Calculated properties

* yttrium platinum boride (YPt3B) [P4mm], (101) slab, outermost layer a half-occupied layer of YPt, subsurface Pt: r2SCAN workfunction 3.80 eV
* As2CsSe3 [Pnma], Sb replacing Se (Sb_Se), 4c site at fractional coordinates (0.09, 0.25, 0.59), growth optimized for forming this defect: r2SCAN+rVV10 with HSE06 band edges defect formation energy with E_F halfway between the VBM and CBM 1.60 eV
* ordered Ga0.125Al0.875N [Cm], Al vacancy migration, ion charge: 3, path: the easiest that leads in all three directions: r2SCAN on a learned potential's paths migration energy for three-dimensional diffusion 2.48 eV
* barium calcium vanadium oxide (BaCaV2O7) [Pnma], (001) slab, outermost layer O, subsurface O and O, from the bulk band edges: r2SCAN ionization potential 7.74 eV
* delafossite CuInO2, In-on-Cu antisite (In_Cu): r2SCAN with HSE06 band edges (remark: further charges may be stable) unpaired-spin count for q = +2 0.00, unpaired-spin count for q = +1 1, unpaired-spin count for q = 0 0.00
* ErCu4Al8 [I4/mmm], dilute Mn solute: r2SCAN (remark: it replaces Cu; 4f moments left out) solution energy E_sol at solute saturation 0.06 eV, volume change ΔV 0.9 Å³ per solute atom, impurity magnetic moment 2.3 μB
* LaLu0.5Sc0.5O3 [Pnma], configurationally random alloy: HSE06 computed fundamental gap including spin–orbit effects 5.73 eV, computed bowing constant of the band gap 0.60 eV, E_g bowing b including spin-orbit effects 1.08 eV
* B11 TiAg [P4/nmm], (101) surface, ending in Ti over Ag: r2SCAN surface energy per unit area 1.78 J/m^2
* chromium gallium carbide (Cr2GaC) [P63/mmc]: r2SCAN Cr–C nearest-neighbor distance 2.00 Å, Cr–Ga nearest-neighbor distance 2.69 Å
* rutile SnO2 [P42/mnm], Ca on Sn's site: HSE06 (remark: the host may rearrange around Ca_Sn(+2)) μ_spin(q = +2) 2 μB
* CuSe7SiTb3 [P63], Tb-site vacancy (V_Tb), optimal growth conditions for forming the defect: r2SCAN with HSE06 band edges (remark: further charges may be stable) defect formation energy with E_F halfway between the VBM and CBM 0.61 eV
* zinc-blende InAs [F-43m], Sn on In's site: r2SCAN+rVV10 with HSE06 band edges (remark: further charges may be stable) donor level (0/1+) above E_v 0.42 eV, donor level (0/1+) below E_c 0.00 eV
* Ge2O6Ti [C2/c], Al replacing Ti (Al_Ti): DD-RSH-CAM donor level (0/1+) above E_v 2.17 eV, donor level (0/1+) below E_c 4.97 eV, acceptor level (1-/0) above E_v 2.74 eV, acceptor level (1-/0) below E_c 4.40 eV
* intermetallic La2NiRh2 [Cmce], (010) slab, outermost layer La, subsurface Rh: r2SCAN vertical relaxation of surface lanthanum (negative towards the centre of the slab) -0.01 Å
* quartz (O2Si) [P3221], Ga–Zr complex (Ga_Si–Zr_Si): HSE06 (remark: the host may rearrange around Ga_Si–Zr_Si(+1)) μ_spin(q = +1) 2 μB
* Ag2CdSe2SiTe2 [C2], F replacing Se (F_Se): DD-RSH-CAM donor level (0/1+) above E_v 1.58 eV, donor level (0/1+) below E_c 0.01 eV